Computed values

According to r2SCAN on HSE06 geometries, the Mg-Al pair (Mg_Si–Al_Si) in 4H-silicon carbide (4H polytype, charge -1, spin 1, on the hexagonal site of Si and the quasi-cubic site of Si, about Cs symmetry, nucleus: Si with 4 C at 1.85 to 1.89 Å, 3.84 Å from the atom with the most spin, mean of 2 alike) (remark: the isotropic part lacks core polarization) has an isotropic ²⁹Si hyperfine coupling a of 12.8 MHz and an axial ²⁹Si hyperfine coupling b (A∥ = a + 2b) of -0.54 MHz.